The band of the antisymmetric B-Cl stretch of Cl bonded to B (one mode per cell) at the reacting site after the step BCl3(g) → BCl2* + Cl* (at the two atoms of one dimer (bare Si and bare Si)) on Si(001)-(2×1) slab with the remaining surface sites passivated by hydrogen (simulation cell of 2.4 nm²) was studied in rev-vdW-DF2 (remark: the product may have lower forms), where its avg. bond length (stretching bonds) equals 1.754 Å. The band of the O-H stretch of hydrogen-bonded OH bonded to Si (2 modes per cell) at the reacting site before the step Hf-O-H* + SiCl4 → Hf-O-SiCl3* + HCl (earlier: HfCl4 binds at O-H and loses Cl as HCl, then H2O replaces the grafted group's Cl with OH, releasing HCl (three times)) on hydroxylated (101) face of α-cristobalite SiO2 with 4.9 OH nm⁻² present as single silanols (simulation cell of 1.6 nm²) was studied in GGA-PBEsol, where its avg. bond length (stretching bonds) equals 1.004 Å.